First-principles data

Calculations on an In atom (neighbours O at 2.06, 2.10, 2.12, 2.15, 2.21 and 2.55 Å; nearest metal Zn at 2.92 Å; 7.58 Å from the defect) at an O vacancy holding one H (charge 0; as H on metal; the missing O was bonded to 3 In and 1 Ga; nearest metals Ga at 1.8 Å, In at 2.3 Å, In at 2.5 Å, In at 2.8 Å and In at 3.5 Å) in a-InGaZnO (In:Ga:Zn = 10:1:1) with LAK on r2SCAN geometries (remark: a learned potential made the glass; it may ionize in a larger cell; this form is never the stable one in HSE06) yield a net s spin on the atom (in its PAW sphere) of 0.001 electrons, a net p spin on the atom (in its PAW sphere) of 0.001 electrons and a net d spin on the atom (in its PAW sphere) of 0.000 electrons.